{"formula": "Cd₅ZnSTe₅", "sg": "P3m1", "xc": "DFT (PBEsol)", "remark": "doubtful: the gap is so narrow that the bands may be inverted", "electron effective mass m* [mₑ]": 0.06}